Calculated properties

| crystal | symmetry | method | remark | net magnetization [μ_B/atom] |
|---|---|---|---|---|
| Fe₂O₅W | Cc | r²SCAN+U | - | 0.00 |
| rock-salt MgSe | Fm-3m | r²SCAN+rVV10 | - | 0.00 |
| Bi2Nb3O6 | P-62m | r²SCAN | - | 0.00 |
| C₉Fe₅Lu₉ | P2₁/m | r²SCAN | the magnetic order is undecided | 0.00 |